Within r2SCAN meta-GGA, TiNi4Pt (P6/mmm) is found to have an absolute value of eQV_zz/h at the nickel nucleus of 7.10 MHz and a highest-frequency Ni NQR line of 3.55 MHz.

Na3Sr2EuBiSb2 (Amm2) was studied in r2SCAN+rVV10, where its absolute value of eQV_zz/h at the europium nucleus equals 232 MHz, its highest-frequency Eu NQR line equals 69.6 MHz, its bismuth electric field gradient (Vzz) equals -21.1 ×10²¹ V/m², its quadrupole asymmetry parameter for bismuth equals 0.19, its absolute value of eQV_zz/h at the bismuth nucleus equals 215 MHz and its highest-frequency Bi NQR line equals 35.8 MHz.

SrPdAl5 (P4/mmm) was studied in r2SCAN meta-GGA, where its absolute value of eQV_zz/h at the palladium nucleus equals 15.0 MHz and its highest-frequency Pd NQR line equals 4.49 MHz.

Rb4IrO4 (I4/m) was studied in r2SCAN meta-GGA, where its absolute value of eQV_zz/h at the oxygen nucleus equals 4.60 MHz and its highest-frequency O NQR line equals 1.36 MHz.

Within r2SCAN+rVV10, RbMgAcBr6 (P-31c) is found to have an absolute value of eQV_zz/h at the bromine nucleus of 63.4 MHz and a highest-frequency Br NQR line of 35.4 MHz.

K2LiCaI5 (Cmc21) was studied in r2SCAN+rVV10, where its absolute value of eQV_zz/h at the calcium nucleus equals 1.21 MHz and its highest-frequency Ca NQR line equals 0.252 MHz.

Within r2SCAN meta-GGA, RbGdP4O12 (P2_1/c) is found to have an absolute value of eQV_zz/h at the gadolinium nucleus of 320 MHz and a highest-frequency Gd NQR line of 180 MHz.

Ni6GeSb (Pmm2) was studied in r2SCAN meta-GGA, where its absolute value of eQV_zz/h at the antimony nucleus equals 15.5 MHz and its highest-frequency Sb NQR line equals 4.35 MHz.

Ba2InSbTe5 (Pnma) was studied in r2SCAN+rVV10, where its absolute value of eQV_zz/h at the antimony nucleus equals 111 MHz and its highest-frequency Sb NQR line equals 33.1 MHz.

Within r2SCAN meta-GGA, Ba2Pt4InSn3 (P-4m2) is found to have an absolute value of eQV_zz/h at the indium nucleus of 21.5 MHz and a highest-frequency In NQR line of 3.58 MHz.

Within r2SCAN meta-GGA, HfZrCo2 (Cmcm) is found to have an absolute value of eQV_zz/h at the zirconium nucleus of 1.01 MHz, a highest-frequency Zr NQR line of 0.281 MHz, a cobalt electric field gradient (Vzz) of 0.20 ×10²¹ V/m², a quadrupole asymmetry parameter for cobalt of 0.64, an absolute value of eQV_zz/h at the cobalt nucleus of 2.00 MHz and a highest-frequency Co NQR line of 0.410 MHz.

La2ZrAg (P4/mmm) was studied in r2SCAN meta-GGA, where its absolute value of eQV_zz/h at the zirconium nucleus equals 28.8 MHz, its highest-frequency Zr NQR line equals 8.64 MHz, its silver electric field gradient (Vzz) equals -1.91 ×10²¹ V/m² and its quadrupole asymmetry parameter for silver equals 0.00.